Formula & Symmetry & System & Functional & Result \\
\hline
Al3As2Sb & I-4m2 & -4.5% biaxial strain in the (001) plane & r2SCAN meta-GGA & volume 23.7 Å³ per atom \\
Mg2InN & R-3m & - & DFT (PBEsol) & elastic constant C13 16.62 GPa; elastic constant C33 105.6 GPa; elastic constant C44 13.45 GPa; Poisson's ratio (Hill average) 0.276 \\